At the DFT (r2SCAN) level, Sc3CoC4 [Immm] shows a crystal density of 4.54 g cm⁻³, a decomposition energy (negative if stable) of -50 meV atom⁻¹, a crystal binding energy relative to isolated atoms of 6.44 eV atom⁻¹ and a total density of states (TDOS) at E$_F$ of 0.26 per eV per atom. At the DFT (r2SCAN) level, Ba3Ir2O9 [R-3m] shows a crystal density of 7.98 g cm⁻³, a decomposition energy (negative if stable) of 10 meV atom⁻¹ and a crystal binding energy relative to isolated atoms of 5.18 eV atom⁻¹. According to DFT (r2SCAN), Mg$_2$BaAs$_2$ [I4/mmm, No. 139] has a crystal density of 4.32 g cm⁻³, a decomposition energy (negative if stable) of 33 meV atom⁻¹ and a crystal binding energy relative to isolated atoms of 3.36 eV atom⁻¹. At the DFT (r2SCAN) level, Sc$_5$Tl$_3$O$_{12}$ [R3, No. 146] shows a crystal density of 6.59 g cm⁻³, a decomposition energy (negative if stable) of 43 meV atom⁻¹ and a crystal binding energy relative to isolated atoms of 5.67 eV atom⁻¹. According to DFT (r2SCAN), K24Mo11O45 [Pm] has a crystal density of 2.97 g cm⁻³, a decomposition energy (negative if stable) of 25 meV atom⁻¹ and a crystal binding energy relative to isolated atoms of 4.85 eV atom⁻¹. At the DFT (r2SCAN) level, Mn$_6$Sr$_5$KO$_{18}$ [Cmcm, No. 63] shows a crystal density of 5.22 g cm⁻³, a crystal binding energy relative to isolated atoms of 5.14 eV atom⁻¹ and a total density of states (TDOS) at E$_F$ of 0.457 per eV per atom. According to r2SCAN+rVV10, GeSO$_6$Se [P2$_1$3, No. 198] has a crystal density of 4.16 g cm⁻³, a decomposition energy (negative if stable) of 68 meV atom⁻¹ and a crystal binding energy relative to isolated atoms of 4.26 eV atom⁻¹. When GaLi3N2 (Ia-3) is measured, the density is 3.35 g/cm³ (cubic, experimental, not X-ray density). According to DFT (r2SCAN), GaLi$_3$N$_2$ [Ia-3, No. 206] has a crystal density of 3.59 g cm⁻³, a decomposition energy (negative if stable) of -151 meV atom⁻¹ and a crystal binding energy relative to isolated atoms of 3.51 eV atom⁻¹. According to DFT (r2SCAN), NH$_4$In$_4$I$_5$ [P-4, No. 81] has a crystal density of 4.71 g cm⁻³, a decomposition energy (negative if stable) of 35 meV atom⁻¹ and a crystal binding energy relative to isolated atoms of 2.63 eV atom⁻¹. At the DFT (PBEsol) level, Y5AlSi6O21 [C2] shows a crystal density of 4.02 g cm⁻³ and a decomposition energy (negative if stable) of 17 meV atom⁻¹. According to DFT (r2SCAN), Nb$_3$LaO$_6$ [P6$_3$/mcm, No. 193] has a crystal density of 6.25 g cm⁻³, a decomposition energy (negative if stable) of -46 meV atom⁻¹ and a crystal binding energy relative to isolated atoms of 7.02 eV atom⁻¹. According to r2SCAN+rVV10, Y$_4$N$_3$ [R-3m, No. 166] has a crystal density of 5.48 g cm⁻³, a decomposition energy (negative if stable) of 20 meV atom⁻¹, a crystal binding energy relative to isolated atoms of 6.26 eV atom⁻¹ and a total density of states (TDOS) at E$_F$ of 0.22 per eV per atom.